[HSE06 ΔSCF on r²SCAN+rVV10 geometries] clean Ge(100)-p(2×2) with buckled dimers, N atom (in C8H24N4Ta; bonded to 2 C and Ta; N-C 1.44 to 1.46 Å, N-Ta 2.00 Å; one of 3 alike) of reacted Ta(NMe2)5 (split into C8H24N4Ta (on Ge) and C2H6N (on Ge)), coverage 0.78 per nm² (remark: its lab check passed, but had no case like this; other products may be lower): N 1s core-level binding energy (CLBE, from the surface's pre-adsorption vacuum level, aligned to one measured peak) = 403.03 eV
[PBEsol ΔSCF on r²SCAN+rVV10 geometries] clean (0001) surface of β-Si₃N₄, surface N atom (bonded to H and 2 Si; 0.3 Å below the adsorbate-free surface's top heavy atom) beside reacted AsH3 (split into AsH (on N and Si), H (on Si) and H (on N)), coverage 0.67 per nm² (remark: its lab check passed, but had no case like this; the surface is metastable, as it has a lower form; other products may be lower): N 1s core-level binding energy (CLBE, from the surface's pre-adsorption vacuum level, aligned to one measured peak) = 403.68 eV, nitrogen 1s core-electron binding energy shift (ΔCEBE) from the same level in the substrate = 0.86 eV
[PBEsol ΔSCF on r²SCAN+rVV10 geometries] aminated monoclinic HfO₂(001) with 3.8 × 10¹⁴ cm⁻² bridging NH₂ and 3.8 × 10¹⁴ cm⁻² bridging OH, surface N atom (bonded to 2 H and Hf, and to F of the adsorbate; 1.1 Å above the adsorbate-free surface's top heavy atom) beside reacted F2 (split into F (on N) and F (on Hf)), coverage 0.95 per nm² (remark: its lab check passed, but had no case like this; the surface is metastable, as it has a lower form; other products may be lower; less sure, as electrons probably drifted into a level that the hole pulls down): N 1s core-level binding energy (CLBE, from the surface's pre-adsorption vacuum level, aligned to one measured peak) = 406.77 eV
[HSE06 ΔSCF on r²SCAN+rVV10 geometries] α-cristobalite SiO2(101) with 4.9 single silanols per nm², N atom (in C6H17N3Zr; bonded to 2 C and Zr; one of 2 alike) of the adsorbed product of the step O-Zr(NMe2)3* + O → O-Zr(NMe2)2(NMeCH2)* + OH (earlier: Zr(NMe2)4 binds at O-H and loses NMe2 as HNMe2), coverage 0.61 per nm² (remark: its lab check passed, but had no case like this; the product may have lower forms): N 1s core-level binding energy (CLBE, from the surface's pre-adsorption vacuum level, aligned to one measured peak) = 402.74 eV
[PBEsol ΔSCF on r²SCAN geometries] a-HfO₂ between two TiN(001) contacts, added N atom (bonded to 3 Hf at 2.01 to 2.21 Å and 1 Ti at 2.37 Å; 2.4 Å into the amorphous HfO2 from the electrode's outer plane) at N on O's site (2.4 Å into the amorphous HfO2 from the electrode's outer plane) in a stack (remark: atoms' shifts narrowly missed their lab check; one small model of the interface; the stack has a lower, rebuilt form; includes a wider rearrangement of the stack): N 1s CEBE (zero at EF, scale calibrated to one measured line) = 396.66 eV, N 1s BE shift vs. the mean BE inside the defect-free electrode = -0.70 eV, nitrogen 1s chemical shift excluding final-state screening, referred to the average photoemission line inside the electrode when the defect is not present = -1.07 eV, contribution of final-state effects to the nitrogen 1s XPS shift from the mean peak position inside the electrode of the defect-free system = 0.37 eV
[r²SCAN ΔSCF on r²SCAN+rVV10 geometries] hydroxylated α-Al2O3(0001), with 15.3 bridging OH per nm², N atom (in a molecule with no bond to the surface; bonded to 2 C and Zr; accepting an H bond from O; one of 3 alike) of intact adsorbed ZrCp(NMe2)3, coverage 0.73 per nm² (remark: its lab check passed, but had no case like this): N 1s core-level binding energy (CLBE, from the surface's pre-adsorption vacuum level, aligned to one measured peak) = 401.83 eV
[r²SCAN ΔSCF on r²SCAN+rVV10 geometries] clean Si(100)-p(2×2) with buckled dimers, N atom (in C4H10N; bonded to 2 C, and to Si of the surface) of reacted Ta(NtBu)(NEt2)3 (split into C12H29N3Ta (on Si) and C4H10N (on Si)), coverage 0.42 per nm² (remark: its lab check passed, but had no case like this; other products may be lower): N 1s core-level binding energy (CLBE, from the surface's pre-adsorption vacuum level, aligned to one measured peak) = 402.72 eV
[PBEsol ΔSCF on r²SCAN+rVV10 geometries] pristine TiN (100) facet, surface N atom (bonded to 5 Ti, and to Ga of the adsorbate; 0.1 Å below the adsorbate-free surface's top heavy atom) beside the adsorbed product of the step GaMe3 → GaMe2* + Me*, coverage 0.86 per nm² (remark: its lab check passed, but had no case like this; the program warned about the relaxation's electronic state; the product may have lower forms): binding energy of the N 1s photoemission line (zero at the Fermi level, calibrated using one measured line) = 397.22 eV, nitrogen 1s core-electron binding energy shift (ΔCEBE) from the same level in the substrate = -0.21 eV
[PBEsol ΔSCF on r²SCAN+rVV10 geometries] amorphous InGaZnO4 with 6.9 OH per nm², N atom (in C6H16N2Zr; bonded to 2 C and Zr; one of 2 alike) of the adsorbed product of the step O-H* + O-Zr(NEtMe)3* → (O)2Zr(NEtMe)2* + HNEtMe (earlier: Zr(NEtMe)4 binds at O-H and loses NEtMe as HNEtMe), coverage 0.86 per nm² (remark: its lab check passed, but had no case like this; one small patch, and a learned potential made the glass; the surface is metastable, as it has a lower form; the product may have lower forms): N 1s core-level binding energy (CLBE, from the surface's pre-adsorption vacuum level, aligned to one measured peak) = 402.33 eV